{"formula": "LaAu10Ag2", "sg": "P-1", "case": "Ni substituting for Au (site 5 of 6), 1 in 20", "xc": "DFT-r2SCAN", "remark": "doubtful: the cells may differ in a second way, such as a distortion that only some of them made, so their differences needn't come from the stated change", "average distance from the impurity site to the 14 nearest atoms [Å]": 3.117}
{"formula": "Zn3NbZr4", "sg": "P4/mmm", "case": "sodium substituting for zirconium (Na_Zr) (next to 4 Nb, 4 Zn and 6 Zr), 12.5% Na-doped", "xc": "DFT-PBEsol", "average distance from the impurity site to the 14 nearest atoms [Å]": 3.136, "atomic volume change ΔΩ/Ω0 [%]": -0.080}
{"formula": "CuAu5Mg4", "sg": "P4/mmm", "case": "manganese substituting for magnesium (Mn_Mg) (14-fold site), 12.5% Mn-doped", "xc": "DFT-r2SCAN", "average distance from the impurity site to the 14 nearest atoms [Å]": 2.963, "atomic volume change ΔΩ/Ω0 [%]": -0.517}
{"formula": "BiAu3Ca2", "sg": "P6/mmm", "case": "magnesium substituting for calcium (Mg_Ca) (next to 8 Au, 4 Bi and 2 Ca), 8.33% Mg-doped", "xc": "DFT-r2SCAN", "remark": "doubtful: a reported test of magnetic order or of stability may not show what is said of it", "average distance from the impurity site to the 14 nearest atoms [Å]": 3.284}
{"formula": "A15 PtTi3", "case": "cadmium substituting for titanium (Cd_Ti), 16.7% Cd-doped", "xc": "DFT-r2SCAN", "average distance from the impurity site to the 14 nearest atoms [Å]": 2.957, "atomic volume change ΔΩ/Ω0 [%]": 2.903}
{"formula": "Au4ScCa3", "sg": "P4/mmm", "case": "silver substituting for gold (Ag_Au) (14-fold site), 1 of 16 replaced", "xc": "DFT-r2SCAN", "average distance from the impurity site to the 14 nearest atoms [Å]": 3.332, "atomic volume change ΔΩ/Ω0 [%]": 0.270}
{"formula": "Ni2In-type CoMnGe", "case": "lead substituting for manganese (Pb_Mn), 1 of 12 replaced", "xc": "DFT-r2SCAN", "remark": "doubtful: the cell, or its vacuum, may be too small for this result", "average distance from the impurity site to the 14 nearest atoms [Å]": 2.817}
{"formula": "ZnAgAu4Mg2", "sg": "P4/mmm", "case": "copper substituting for magnesium (Cu_Mg) (14-fold site), 1 of 8 replaced", "xc": "DFT-r2SCAN", "average distance from the impurity site to the 14 nearest atoms [Å]": 3.002, "atomic volume change ΔΩ/Ω0 [%]": -0.985}